Simulation summary

Measurements on VN (cubic, Fm-3m) find a density of 6.11 g/cm³ and a cohesive energy of 6.24 eV per atom (atomization enthalpy at 298 K, thermochemical cycle). VN (P42/mcm) (no spin) was studied in r²SCAN, where its mass per unit volume equals 6.25 g/cm³, its E_coh equals 5.91 eV/atom and its electronic DOS g(EF) equals 0.649 per eV per atom. Within r2SCAN+U, the (10-1) surface plane of CaZn3Fe8O16 (C2) is found to have a surface energy σ of 1.10 J m⁻². Ni3VO5 (R-3m) was studied in r2SCAN+U, where its magnetic moment per atom equals 0.00 μ_B/atom. BaNiInO4 (P3) was studied in r2SCAN+U, where its formation energy equals -1.88 eV/atom. Within r²SCAN, TaVGe2 (C2/m) is found to have a mass per unit volume of 9.17 g/cm³, a ΔE vs. competing phases of 235 meV atom⁻¹, an E_coh of 5.22 eV/atom and an electronic DOS g(EF) of 0.40 per eV per atom. ScZn2Ge3 (P3m1) was studied in r²SCAN, where its magnetic moment per atom equals 0.00 μ_B/atom. Within r2SCAN+rVV10, PNSe (R3m) (no spin) is found to have a formation energy of -0.16 eV/atom. Ga3S4 (Cmcm) was studied in r2SCAN+rVV10, where its formation energy equals -0.78 eV/atom. Zr3FeCo2N (Fd-3m) was studied in r²SCAN, where its mass per unit volume equals 7.49 g/cm³, its ΔE vs. competing phases equals 21 meV atom⁻¹, its E_coh equals 5.88 eV/atom and its electronic DOS g(EF) equals 0.57 per eV per atom. Within r2SCAN+rVV10, Ge5C2F2 (P-1) is found to have an average volume per atom of 18.1 Å3/atom. MoCoPt2 (P2_1/m) was studied in r²SCAN, where its calculated band gap equals 0.00 eV. Within r²SCAN, NaMoRe2O6 (P-1) is found to have a mass per unit volume of 7.68 g/cm³, a ΔE vs. competing phases of 55 meV atom⁻¹ and an E_coh of 5.67 eV/atom. Within r²SCAN, YMnCoSi2 (P4/nmm) is found to have a spin-spiral stabilization energy relative to the most stable collinear configuration of 0.0 meV per magnetic atom, a spin-spiral rotation angle per unit length of 0 ° per nm, an angular deviation δθ from collinearity for the nearest twisted spin pair in the magnetic spiral of 0.00 ° and a fraction of the spin-twist energy cost canceled by competing exchange interactions of 50 %. Within r2SCAN+DMFT at 600 K with a fixed double counting, K4Ti2ZnAs4 (P-42m) (double counting: fixed, bands: r2scan, kelvin: 600) is found to have a percentage of magnetic-ion-derived states at the poorer edge of the DMFT gap Eg, reported as 0 if Eg is zero or set by a wide band of 0.00 %. Within the RPA on formation and cohesion (on r2SCAN's orbitals), LiScO2 (R-3m) is found to have a RPA cohesive energy of 5.80 eV/atom and a RPA formation energy of -3.23 eV/atom. Within HSE, ZnNi3O4 (Pm-3m) is found to have a formation energy of -1.46 eV/atom.